Simulation summary

formula & case & functional & remark & mean change on doping in the bond vectors of cation layer 7 (counted from the face near the dopants) [Å] \\
\hline
a free-standing (0001) film of 7 cation layers cut from α (corundum, R-3c) Al2O3 & indexed on a 4.8 × 4.8 × 13.0 Å cell, 2×2 cell, bare, doped with 2 Mg for Al and 1 O vacancy per 78 Å² cell, dopants in the outermost cation layer & r²SCAN+rVV10 & not checked against measurements & 0.00 \\